Simulation summary

Formula; System; Method; Remark; E_ads of the molecule (negative = bound) [eV]
amorphous SiO2 with 4.1×10¹⁴ OH/cm²; "bis(ethylcyclopentadienyl)ruthenium adsorbed on a full inhibitor layer of phenylphosphonic acid (bound by PhPO3H2 + OH* → PC6H6O3* + H2O; 3.4 per nm²), lateral cell area: 1.45 nm²"; HSE06-D3(BJ)//r2SCAN+rVV10; "not checked against measurements; one patch of a glass that a learned potential made; the slab has a lower form"; -0.76
β-Si3N4(0001) with 6.0 OH and 6.0 NH per nm², carrying the product of Ru(chd)(CO)3 → Ru(chd)(CO)2* + CO; H2 adsorbed, lateral cell area: 1.50 nm²; ωB97M-V//r2SCAN+rVV10; "not checked against measurements; the reference surface relaxed to a lower form; the slab has a lower form"; -0.09
clean TiN(100); "Mo(CO)6 adsorbed on a full inhibitor layer of 1-octanethiol (bound by OctSH → C8H17S* + ½ H2; 5.6 per nm²), lateral cell area: 1.78 nm²"; optB88-vdW//r2SCAN+rVV10; not checked against measurements; -0.43
clean Cu(111); triisobutylaluminium adsorbed, lateral cell area: 1.48 nm²; r2SCAN+rVV10; -; -1.83
clean Ru(0001); "bis(ethylcyclopentadienyl)ruthenium adsorbed on a full inhibitor layer of butylsilane (bound by SiH3(nBu) → SiC4H10* + H2; 6.3 per nm²), less one molecule per cell,, lateral cell area: 1.57 nm²"; r2SCAN+rVV10; "not checked against measurements; the reference layer relaxed to a lower form"; -0.64
clean W(110); "H2 adsorbed on a full inhibitor layer of (dimethylamino)trimethylsilane (bound by SiMe3(NMe2) → SiC5H14N* + ½ H2; 2.0 per nm²), lateral cell area: 1.48 nm²"; rev-vdW-DF2//r2SCAN+rVV10; r2SCAN+rVV10 missed its lab check on layers' densities and losses; -0.05
(2×1) oxygen-covered Mo(110) surface (½ ML in threefold sites); (cyclopentadienyl)tris(dimethylamido)hafnium adsorbed, lateral cell area: 1.12 nm²; r2SCAN+rVV10; "not checked against measurements; crowded by its periodic images"; -1.99
bare amorphous HfO2 surface; "tetrakis(dimethylamido)hafnium adsorbed on a full inhibitor layer of aniline (bound by aniline → C6H6N* + H*; 1.7 per nm²), less one molecule per cell,, lateral cell area: 1.19 nm²"; rev-vdW-DF2//r2SCAN+rVV10; "not checked against measurements; one patch of a glass that a learned potential made; the reference layer relaxed to a lower form"; -2.56
model Ru native oxide: disordered RuO2 overlayer on Ru(0001), 3.8 OH per nm²; "tetrakis(dimethylamido)hafnium adsorbed on a full inhibitor layer of aniline (bound by aniline + OH* → C6H6N* + H2O; 3.8 per nm²), lateral cell area: 1.57 nm²"; r2SCAN+rVV10; "not checked against measurements; one patch of a glass that a learned potential made"; -0.69
amorphous Al2O3 with 7.2×10¹⁴ OH/cm²; "Mo(CO)6 adsorbed on a full inhibitor layer of trimethoxy(phenyl)silane (bound by SiPh(OMe)3 + H* → SiC8H11O2* + CH4O; 1.8 per nm²), less one molecule per cell,, lateral cell area: 1.11 nm²"; ωB97M-V//r2SCAN+rVV10; "not checked against measurements; one patch of a glass that a learned potential made; the slab has a lower form"; -0.86
wurtzite CoO(0001) with 5.7 bridging OH per nm² (a model of cobalt's native oxide), carrying the product of O-H* + Mo(NMe2)4 → O-Mo(NMe2)3* + HNMe2; H2 adsorbed, 1.40 nm² cell; rev-vdW-DF2//r2SCAN+rVV10; "not checked against measurements; the precursor's own reaction is doubtful; the reference surface relaxed to a lower form; this method nearly closes the oxide's gap"; -0.08